Simulation summary

| Compound | Space group | Case | Method | Remark | Isotropic ³¹P hyperfine coupling a [MHz] | Axial ³¹P hyperfine coupling b (A∥ = a + 2b) [MHz] |
|---|---|---|---|---|---|---|
| zinc-blende InP | F-43m | vacancy of In next to interstitial H, charge -1, spin 1/2, about Cs symmetry, nucleus: P with 3 In at 2.56 Å, with the most spin | HSE06 | the isotropic part lacks core polarization | 261 | 238 |
| cubic GaP | - | substitutional manganese impurity at the gallium site, charge 0, spin 2, about C3v symmetry, nucleus: P with 4 Ga at 2.35 to 2.36 Å, 5.95 Å from the atom with the most spin, mean of 6 alike | HSE06 | the isotropic part lacks core polarization | 4.74 | 0.50 |
| β-N4Si3 | - | defect pair of a substitutional hafnium impurity at the silicon site and a substitutional phosphorus impurity at the silicon site, charge 0, spin 1/2, about C1 symmetry, nucleus: P with 4 N at 1.57 to 1.67 Å, part of the defect, 3.07 Å from the atom with the most spin | PBEsol on HSE06 geometries | this charge is never the stable one; the isotropic part lacks core polarization; in a test radical the isotropic part was over 25% off the all-electron value | 308 | 11.6 |
| 4H-CSi | - | defect pair of a substitutional phosphorus impurity at the silicon site and a substitutional scandium impurity at the silicon site, 4H polytype, charge +1, spin 1/2, on the quasi-cubic site of Si and the quasi-cubic site of Si, about C1 symmetry, nucleus: P with 4 C at 1.75 to 1.83 Å, part of the defect, 5.14 Å from the atom with the most spin | PBEsol on HSE06 geometries | the isotropic part lacks core polarization; in a test radical the isotropic part was over 25% off the all-electron value | 2.62 | 0.25 |